Simulation summary

compound, system, theory, remark, site-projected s spin magnetisation (PAW sphere) [electrons], atomic p spin population (PAW sphere) [electrons], d spin density integrated over the atom's PAW sphere [electrons]
low-density a-InGaZnO₄ (ρ = 5.53 g/cm³), "In atom (neighbours O at 2.09, 2.14, 2.17, 2.19, 2.22 and 2.50 Å; nearest metal Zn at 2.96 Å; 4.31 Å from the defect) at an O vacancy holding one H (charge 0; as H on metal; the missing O was bonded to 3 In and 1 Ga; nearest metals Ga at 1.9 Å, In at 2.3 Å, In at 2.5 Å, In at 2.8 Å and In at 2.9 Å)", LAK on r²SCAN geometries, a learned potential made the glass; this form is never the stable one in HSE06, 0.001, 0.001, 0.001